DFT results

At the r2SCAN+rVV10 level, NaAgInCl6 (P312, no. 149) shows an Ag 4d projected DOS at the Fermi level (states/eV per Ag atom) of 2.13, an In 5s projected DOS at the Fermi level (states/eV per In atom) of 0.00, an In 5p projected DOS at the Fermi level (states/eV per In atom) of 0.024 and a Cl 3p projected DOS at the Fermi level (states/eV per Cl atom) of 0.62.
According to r²SCAN, Cu6Zn2Ge (P-1, no. 2) has a Cu 3d projected DOS at the Fermi level (states/eV per Cu atom) of 0.076, a Zn 3d projected DOS at the Fermi level (states/eV per Zn atom) of 0.007, a Ge 4s projected DOS at the Fermi level (states/eV per Ge atom) of 0.072 and a Ge 4p projected DOS at the Fermi level (states/eV per Ge atom) of 0.33.
At the r²SCAN level, Y3Mg3RhCuAl (P-6, no. 174) shows an Y 4d projected DOS at the Fermi level (states/eV per Y atom) of 1.43, a Rh 4d projected DOS at the Fermi level (states/eV per Rh atom) of 0.28, a Cu 3d projected DOS at the Fermi level (states/eV per Cu atom) of 0.093 and an Al 3p projected DOS at the Fermi level (states/eV per Al atom) of 0.65.
According to r²SCAN, CaLa3Ga2 (Pmc21, no. 26) has a Ca 3d projected DOS at the Fermi level (states/eV per Ca atom) of 0.26, a La 5d projected DOS at the Fermi level (states/eV per La atom) of 1.01, a La 4f projected DOS at the Fermi level (states/eV per La atom) of 0.098, a Ga 4s projected DOS at the Fermi level (states/eV per Ga atom) of 0.020 and a Ga 4p projected DOS at the Fermi level (states/eV per Ga atom) of 0.29.
According to r²SCAN, MnIr6In5 (Cmmm, no. 65) has a Mn 3d projected DOS at the Fermi level (states/eV per Mn atom) of 0.13, an Ir 5d projected DOS at the Fermi level (states/eV per Ir atom) of 0.26, an In 5s projected DOS at the Fermi level (states/eV per In atom) of 0.005 and an In 5p projected DOS at the Fermi level (states/eV per In atom) of 0.071.
According to r²SCAN, HfCrB4 (Pbam) has a Hf 5d projected DOS at the Fermi level (states/eV per Hf atom) of 0.31, a Cr 3d projected DOS at the Fermi level (states/eV per Cr atom) of 0.89 and a B 2p projected DOS at the Fermi level (states/eV per B atom) of 0.093.
According to r²SCAN, CeMn2B6 (Immm) has a Ce 5d projected DOS at the Fermi level (states/eV per Ce atom) of 0.16, a Ce 4f projected DOS at the Fermi level (states/eV per Ce atom) of 1.09, a Mn 3d projected DOS at the Fermi level (states/eV per Mn atom) of 0.60 and a B 2p projected DOS at the Fermi level (states/eV per B atom) of 0.10.
At the r2SCAN+U level, Co2Mn3Cr3O16 (Cm, no. 8) shows a Co 3d projected DOS at the Fermi level (states/eV per Co atom) of 0.19, a Mn 3d projected DOS at the Fermi level (states/eV per Mn atom) of 0.066, a Cr 3d projected DOS at the Fermi level (states/eV per Cr atom) of 0.84 and an O 2p projected DOS at the Fermi level (states/eV per O atom) of 0.21.
At the r²SCAN level, Zr2Ni2Cu2GaAl (P-4m2, no. 115) shows a Zr 4d projected DOS at the Fermi level (states/eV per Zr atom) of 0.59, a Ni 3d projected DOS at the Fermi level (states/eV per Ni atom) of 0.41, a Cu 3d projected DOS at the Fermi level (states/eV per Cu atom) of 0.14, a Ga 4s projected DOS at the Fermi level (states/eV per Ga atom) of 0.010, a Ga 4p projected DOS at the Fermi level (states/eV per Ga atom) of 0.22 and an Al 3p projected DOS at the Fermi level (states/eV per Al atom) of 0.25.
According to r²SCAN, Sr5Ca2Sn3N2 (Cmmm, no. 65) has a Sr 4d projected DOS at the Fermi level (states/eV per Sr atom) of 0.078, a Ca 3d projected DOS at the Fermi level (states/eV per Ca atom) of 0.12, a Sn 5s projected DOS at the Fermi level (states/eV per Sn atom) of 0.044, a Sn 5p projected DOS at the Fermi level (states/eV per Sn atom) of 0.38 and a N 2p projected DOS at the Fermi level (states/eV per N atom) of 0.048.
At the r²SCAN level, Pd5In3 (Pbam) shows a Pd 4d projected DOS at the Fermi level (states/eV per Pd atom) of 0.31, an In 5s projected DOS at the Fermi level (states/eV per In atom) of 0.053 and an In 5p projected DOS at the Fermi level (states/eV per In atom) of 0.40.
According to r²SCAN, Mg3In5 (I4/mmm, no. 139) has an In 5s projected DOS at the Fermi level (states/eV per In atom) of 0.11 and an In 5p projected DOS at the Fermi level (states/eV per In atom) of 0.35.